Sc2NiPd [P4/mmm]
functional: DFT-r2SCAN
mean imaginary part of the interband dielectric function from 800 to 2500 nm: 15

IrAu5Zn6 [C2/m]
functional: DFT-r2SCAN
mean imaginary part of the interband dielectric function from 800 to 2500 nm: 51

Sc3Ag2Zn [P4/mmm]
functional: DFT-r2SCAN
mean imaginary part of the interband dielectric function from 800 to 2500 nm: 22

ScHfPd3 [C2/m]
functional: DFT-r2SCAN
mean imaginary part of the interband dielectric function from 800 to 2500 nm: 29

Hf4Ru5Ga [P4/mmm]
functional: DFT-r2SCAN
mean imaginary part of the interband dielectric function from 800 to 2500 nm: 17

ZrAgSn [Pnma]
functional: DFT-r2SCAN
mean imaginary part of the interband dielectric function from 800 to 2500 nm: 28

SrPd6Ga12 [R-3m]
functional: DFT-r2SCAN
mean imaginary part of the interband dielectric function from 800 to 2500 nm: 53

Ba2AlSb2 [Ibam]
functional: r2SCAN+rVV10
mean imaginary part of the interband dielectric function from 800 to 2500 nm: 7.4

Y3PTe2 [C2/m]
functional: r2SCAN+rVV10
mean imaginary part of the interband dielectric function from 800 to 2500 nm: 9.2

Zr2Ni3 [Fdd2]
functional: DFT-r2SCAN
mean imaginary part of the interband dielectric function from 800 to 2500 nm: 47

La2Rh4P3 [I-4m2]
functional: DFT-r2SCAN
mean imaginary part of the interband dielectric function from 800 to 2500 nm: 33

BaSr4Al9 [R-3m]
functional: DFT-r2SCAN
mean imaginary part of the interband dielectric function from 800 to 2500 nm: 35

LaIrSn [Pnma]
functional: DFT-r2SCAN
mean imaginary part of the interband dielectric function from 800 to 2500 nm: 38

V2CP MAX phase
functional: DFT-r2SCAN
mean imaginary part of the interband dielectric function from 800 to 2500 nm: 36

Rh2Pt3 [I4/mmm]
functional: DFT-r2SCAN
mean imaginary part of the interband dielectric function from 800 to 2500 nm: 90

Sc2MgP2 [P4/mbm]
functional: DFT-r2SCAN
mean imaginary part of the interband dielectric function from 800 to 2500 nm: 17

Pd14GaSn [P4/mmm]
functional: DFT-r2SCAN
mean imaginary part of the interband dielectric function from 800 to 2500 nm: 46

Hf3Pt4Si4 [Immm]
functional: DFT-r2SCAN
mean imaginary part of the interband dielectric function from 800 to 2500 nm: 29

Ta2CAs [R3m]
functional: DFT-r2SCAN
mean imaginary part of the interband dielectric function from 800 to 2500 nm: 21

SrAu2Al5 [Immm]
functional: DFT-r2SCAN
mean imaginary part of the interband dielectric function from 800 to 2500 nm: 21

Cr2GaC [P63/mmc]
functional: DFT-r2SCAN
mean imaginary part of the interband dielectric function from 800 to 2500 nm: 34

La2PdGe3 [Fmmm]
functional: DFT-r2SCAN
mean imaginary part of the interband dielectric function from 800 to 2500 nm: 21

MgSb3 [Pmm2]
functional: r2SCAN+rVV10
mean imaginary part of the interband dielectric function from 800 to 2500 nm: 37

Mn4AlSiC2 [P-6m2]
functional: DFT-r2SCAN
mean imaginary part of the interband dielectric function from 800 to 2500 nm: 27